DFT results

We ran PET-OMat-S (machine-learned potential) on BaCa2Ti3O9 (Cmmm, #65) (+1.5% biaxial strain in the (100) plane) and found that its E_strained − E_unstrained is 5.529 meV/atom and its direction-averaged in-plane stress σ_ip (positive for tension) is 4.714 GPa.

When Ga4N2PAs (I-42m) (+3% biaxial strain in the (110) plane, other dimensions held) is calculated with PBEsol, the E_strained − E_unstrained is 21.68 meV/atom and the direction-averaged in-plane stress σ_ip (positive for tension) is 6.833 GPa.

We ran PBE on SnGe5N8 (F-43m, #216) (+0.8% uniaxial strain along [001]) and found that its E_strained − E_unstrained is 0.395 meV/atom and its uniaxial stress (tension positive) is 1.692 GPa.

We ran PET-MAD-S 1.6 (machine-learned potential) on ZrTaNb2N4 (Pmm2, #25) (-1% biaxial strain in the (001) plane) and found that its E_strained − E_unstrained is 3.771 meV/atom and its direction-averaged in-plane stress σ_ip (positive for tension) is -5.600 GPa.

We ran PBE0+D4 on Na2CaNI (P4/mmm) (-1.5% uniaxial strain along [100]) (remark: doubtful: it includes the strain energy of another functional's geometry) and found that its E_strained − E_unstrained is -1.475 meV/atom.

We ran WC on t-tellurium (-0.8% uniaxial strain along [11-20]) and found that its E_strained − E_unstrained is 0.304 meV/atom and its uniaxial stress (tension positive) is -0.378 GPa.

When Ge5Si3 (P3m1, #156) (-2.4% uniaxial strain along [0001]) is calculated with Tersoff (force field), the E_strained − E_unstrained is 6.330 meV/atom and the uniaxial stress (tension positive) is -3.919 GPa.

When MnFe2CoNi8 (Pmm2, #25) (-1.2% uniaxial strain along [010]) is calculated with PET-OMat-S (machine-learned potential), the E_strained − E_unstrained is 0.752 meV/atom and the uniaxial stress (tension positive) is -1.798 GPa.

We ran PET-OMAD-S (machine-learned potential) on RuNiGe4 (R-3m) (-1% biaxial strain in the (10-10) plane) and found that its E_strained − E_unstrained is 1.032 meV/atom and its direction-averaged in-plane stress σ_ip (positive for tension) is -0.983 GPa.

When wurtzite copper(I) iodide (+1.6% uniaxial strain along [0001], other dimensions held) is calculated with PBE, the E_strained − E_unstrained is 1.425 meV/atom and the uniaxial stress (tension positive) is 1.128 GPa.

We ran PBEsol on InGaO3 (R-3, #148) (+0.8% uniaxial strain along [0001]) and found that its E_strained − E_unstrained is 0.284 meV/atom and its uniaxial stress (tension positive) is 1.732 GPa.

When ScPb2SbO6 (P4/mmm, #123) (-1% uniaxial strain along [110]) is calculated with MACE-MPA-0 (machine-learned potential), the E_strained − E_unstrained is 0.952 meV/atom and the uniaxial stress (tension positive) is -2.232 GPa.

We ran PET-OMat-S (machine-learned potential) on Si2GeO6 (C222, #21) (+0.8% biaxial strain in the (001) plane) and found that its E_strained − E_unstrained is 0.706 meV/atom and its direction-averaged in-plane stress σ_ip (positive for tension) is 0.956 GPa.

We ran PET-OMat-S (machine-learned potential) on RuRhCo2 (Cmmm) (+1.6% biaxial strain in the (001) plane) and found that its E_strained − E_unstrained is 7.499 meV/atom and its direction-averaged in-plane stress σ_ip (positive for tension) is 5.872 GPa.

We ran PBEsol on K2TaNbO6 (P4/mmm, #123) (+1.8% shear strain between [001] and [100]) and found that its E_strained − E_unstrained is 1.263 meV/atom and its shearing stress is 1.751 GPa.

We ran PBE+D3(BJ) on AgInBi (Imm2) (+2% uniaxial strain along [010], other dimensions held) (remark: doubtful) and found that its E_strained − E_unstrained is 1.929 meV/atom.

We ran SevenNet-l3i5 (machine-learned potential) on CrB (Cmcm) (+1.6% biaxial strain in the (001) plane) and found that its E_strained − E_unstrained is 6.168 meV/atom and its direction-averaged in-plane stress σ_ip (positive for tension) is 7.270 GPa.

We ran RPBE on c-boron arsenide (-2.4% biaxial strain in the (001) plane) and found that its E_strained − E_unstrained is 15.19 meV/atom and its direction-averaged in-plane stress σ_ip (positive for tension) is -7.267 GPa.

We ran r²SCAN on Nb8As3P5 (Cm) (+2% biaxial strain in the (001) plane) and found that its E_strained − E_unstrained is 12.13 meV/atom and its direction-averaged in-plane stress σ_ip (positive for tension) is 5.804 GPa.

We ran PET-OMat-S+D3(BJ) (machine-learned potential) on CdI2-type hafnium disulfide (+2% biaxial strain in the (0001) plane, other dimensions held) and found that its E_strained − E_unstrained is 9.038 meV/atom and its direction-averaged in-plane stress σ_ip (positive for tension) is 3.283 GPa.

We ran rigid-ion Morse (force field) on GeSi3O8 (P3, #143) (+2% biaxial strain in the (10-10) plane, other dimensions held) and found that its E_strained − E_unstrained is 9.089 meV/atom and its direction-averaged in-plane stress σ_ip (positive for tension) is 3.979 GPa.

We ran PET-OMat-S (machine-learned potential) on Ba4HfZrTi2O12 (I4/mmm, #139) (+1% biaxial strain in the (001) plane) and found that its E_strained − E_unstrained is 2.751 meV/atom and its direction-averaged in-plane stress σ_ip (positive for tension) is 3.058 GPa.

We ran PBE0 on Cu2GaInSe4 (I-4, #82) (-2.4% biaxial strain in the (001) plane) (remark: doubtful: it includes the strain energy of another functional's geometry) and found that its E_strained − E_unstrained is 12.38 meV/atom.

We ran PBEsol on InGa2AlSb4 (Pmm2, #25) (-1.5% uniaxial strain along [100], other dimensions held) and found that its E_strained − E_unstrained is 1.965 meV/atom and its uniaxial stress (tension positive) is -1.419 GPa.